Computed values

At the PET-OMat-S (machine-learned potential) level, NiRu3Zr2Si3 (Amm2, No. 38) shows a Voigt–Reuss–Hill shear modulus of 75.66 GPa, a Young's modulus (Voigt–Reuss–Hill average) of 200.5 GPa, a VRH Poisson's ratio of 0.325, a longitudinal sound velocity vl (polycrystalline) of 6.134 km s⁻¹, a shear sound speed (polycrystalline) of 3.124 km s⁻¹ and an elastic-constant Debye temperature TD of 423.0 K.

At the r²SCAN level, a Ta_Zr center (site 1 of 2) in SnZr6Mg (P-6m2, No. 187) (1 in 18) shows an a-axis lattice constant of 6.292 Å, a unit cell dimension c of 5.154 Å, a mean distance between the dopant and its 12 nearest neighbours of 3.115 Å and a volume change per atom of -1.119 %.

According to LDA (VWN), a (010) slab of Y2SSe2 (Immm, No. 71) (5.6 Å film) (remark: doubtful: it includes the strain energy of another functional's geometry) has a γ_surf of 0.49 J m-2.

At the vdW-DF3-opt1 level, a Mn_Ti center in Nb2Ti2C3N (R-3m, No. 166) (1 in 8) shows an electronic DOS in a window of about ±0.4 eV centered on the Fermi energy of 0.357 states/eV per atom.

According to HSE06, a neutral Va_Li center (site 1 of 2) in AlTlLi2Se4 (I-4, No. 82) (32-atom cell) has a theoretical widest DOS gap near the Fermi level EF of 1.862 eV, a theoretical energy separation between the highest filled and lowest empty states of 0.000 eV, a M_tot per cell of 1 Bohr magnetons and a max. atomic spin moment ms of 0.157 Bohr magnetons.

According to r²SCAN+D3(BJ), a neutral H interstitial in SrAg2Zn (R3m) (32-atom cell, from the pure elements) has a defect formation enthalpy ΔHf of -0.34 eV.

According to LDA, an In_Sn center (next to 3 S and 3 Te) in Sn2Pb3S2Te3 (Cm, No. 8) (1 in 6) (remark: doubtful: it includes the strain energy of another functional's geometry) has a ΔE_sub of 0.29 eV.

According to r²SCAN, a Hf_U center in WUB4 (Cmmm, No. 65) (1 in 4) (remark: doubtful) has a M_tot per cell of 5.129 Bohr magnetons.